{"formula": "the reaction HF* → F* + H* on Rh(111) precovered with 11.9 O per nm²", "case": "1.01 nm² cell", "xc": "harmonic transition-state theory on r²SCAN+rVV10//rev-vdW-DF2", "remark": "the same calculation in rev-vdW-DF2 missed its lab check on clean surfaces' barriers; the slab's lower magnetic state isn't used", "log10 of the rate constant of the forward reaction in s⁻¹ at 200 °C": 2.0, "log10 of the rate constant of the forward reaction in s⁻¹ at 300 °C": 3.7, "log10 of the rate constant of the forward reaction in s⁻¹ at 400 °C": 4.8, "common logarithm of the rate constant of the back reaction in s⁻¹ per site, at 300 °C and unit coverages": 9.4, "decadic logarithm of the reactive sticking coefficient at 300 °C in the absence of blocking by the layer": -8.4}
{"formula": "low-density amorphous InGaZnO₄ (5.24 g/cm³)", "case": "Zn atom (bonded to 5 O; 3.96 Å from the defect) at interstitial H (charge -1; as H on metal; nearest metals Ga at 1.6 Å, Ga at 2.5 Å, In at 2.7 Å, Ga at 3.2 Å and Ga at 3.8 Å)", "xc": "r²SCAN", "remark": "not checked against measurements; a learned potential made the glass; usually not the lowest form at this charge; without the cell's charged background, about 0.2 eV higher per unit of positive charge; with the core hole its sign may differ", "initial-state contribution to the Zn 1s binding energy shift from the average over Zn atoms in the defect-free film [eV]": -0.73, "ΔEB(Zn 1s, initial state) with respect to the same site in the defect-free cell [eV]": -0.13}
{"formula": "clean Ir(111) surface", "case": "C atom (bonded to 3 H and C; one of 4 alike) of intact adsorbed Si(OEt)4, areal coverage of 0.98 per square nanometer", "xc": "r²SCAN+rVV10", "C–H bond length [Å]": 1.09, "length of the C–C bond [Å]": 1.51, "Δz above the uppermost heavy atom of the adsorbate-free surface [Å]": 3.5}
{"formula": "an isolated pair of neutral Mg and Zn atoms", "case": "lowest electronic state found, relative to the separate atoms", "xc": "scalar-relativistic MP2", "remark": "not checked against measurements", "V(r = 0.2 Å) [eV]": 6886.7, "V(r = 0.25 Å) [eV]": 4390.8, "V(r = 0.3 Å) [eV]": 2871.5, "V(r = 0.35 Å) [eV]": 1943.0, "V(r = 0.4 Å) [eV]": 1358.3, "V(r = 0.45 Å) [eV]": 975.3}
{"formula": "(101) surface of α-cristobalite SiO₂ with a single-silanol density of 4.9 nm⁻²", "case": "C atom (in C3H7AlO; bonded to H, O and 2 C) of the adsorbed product of the step O-AlMe(OiPr)* + H → O-Al(OiPr)* + CH4 (earlier: AlMe2(OiPr) monomer binds at O-H and loses Me as CH4), areal coverage of 0.61 per square nanometer", "xc": "r²SCAN ΔSCF on r²SCAN+rVV10 geometries", "remark": "not checked against measurements; the product may have lower forms", "ΔEB(C 1s) relative to C bound to H, O and 2 C in the free Me2Al(OiPr) molecule [eV]": -0.14, "initial-state part of the C 1s shift (relative to C bonded to H, O and 2 C in gaseous AlMe2(OiPr)) [eV]": 0.51, "final-state (screening) part of the C 1s shift (relative to C bonded to H, O and 2 C in gaseous AlMe2(OiPr)) [eV]": -0.65}
{"formula": "gaseous InBr3(C2H4)⁻", "case": "doublet, anion of: tribromo(ethylene)indium", "xc": "ωB97X-D3(BJ)", "Hirshfeld charge of the indium atom [e]": 0.40, "Hirshfeld partial charge on each bromine atom [e]": -0.37, "ethylene ligand charge (Hirshfeld) [e]": -0.29, "Hirshfeld spin density on In": 0.10, "Hirshfeld spin density on each bromine atom": 0.01, "Hirshfeld spin population on the ethylene ligand": 0.83}
{"formula": "dissociation of adsorbed CH₃CO into adsorbed CH₃C and adsorbed O on the Ru/Si-terminated (110) surface of CsCl-type RuSi", "xc": "harmonic transition-state theory on optB88-vdW//rev-vdW-DF2", "remark": "the same calculation in rev-vdW-DF2 missed its lab check on barriers", "log10 of the rate constant of the forward reaction in s⁻¹ at 200 °C": 0.6, "log10 of the rate constant of the forward reaction in s⁻¹ at 300 °C": 2.5, "log10 of the rate constant of the forward reaction in s⁻¹ at 400 °C": 3.9, "common logarithm of the rate constant of the back reaction in s⁻¹ per site, at 300 °C and unit coverages": 1.1}
{"formula": "amorphous InGaZnO_x (In/Ga/Zn molar ratio 1/3/2)", "case": "O atom (bonded to 3 Ga; 2.53 Å from the defect) at interstitial H (charge -1; as a hydroxyl; nearest metals Zn at 2.3 Å, Ga at 2.4 Å, Ga at 2.4 Å, In at 2.8 Å and In at 3.2 Å)", "xc": "LAK on r²SCAN geometries", "remark": "such values missed their lab check; a learned potential made the glass; metals trap two of the electrons, and in HSE06 such forms are almost never as stable as charge +1; includes a lasting rearrangement of the glass", "C_Q(¹⁷O) [MHz]": 3.87}